Simulation summary

CsCdSbSe3 [P21/c] by r2SCAN+rVV10 → total magnetic moment per atom 0.0 μ_B/atom
trigonal Al2TeSe [P-3m1] by r2SCAN+D4 → total magnetic moment per atom 0.0 μ_B/atom
monoclinic BaPbGaF7 [C2/m] by r²SCAN → total magnetic moment per atom 0.0 μ_B/atom
ZnPdCl4 [C2/c] by r²SCAN → total magnetic moment per atom 0.0 μ_B/atom
rhombohedral discandium trisulfide [R-3c] by r²SCAN → total magnetic moment per atom 0.0 μ_B/atom
orthorhombic La4NiC [Cmcm] by r²SCAN → total magnetic moment per atom 0.0 μ_B/atom
rhombohedral La2PBr2 [R-3m] by vdW-DF3-opt2 → total magnetic moment per atom 0.0 μ_B/atom
MoNi2P3 [P-6m2] by r²SCAN → total magnetic moment per atom 0.0 μ_B/atom
tetragonal KCuZnS2 [I-4m2] by r²SCAN → total magnetic moment per atom 0.0 μ_B/atom
cubic LuIrSb [F-43m] by r²SCAN → total magnetic moment per atom 0.0 μ_B/atom
trigonal ThCu2P2 [P-3m1] by r²SCAN → total magnetic moment per atom 0.0 μ_B/atom
orthorhombic lead(II) zirconate [Ima2] by r²SCAN → total magnetic moment per atom 0.0 μ_B/atom
monoclinic CuNbF6 [C2/m] by r²SCAN → total magnetic moment per atom 0.0 μ_B/atom
hexagonal NdNiSb [P63/mmc] by r²SCAN (remark: 4f moments left out) → total magnetic moment per atom 0.0 μ_B/atom
rhombohedral RbLuSe2 [R-3m] by r2SCAN+rVV10 → total magnetic moment per atom 0.0 μ_B/atom
Na2MoO4 [I-42d] by r²SCAN → total magnetic moment per atom 0.0 μ_B/atom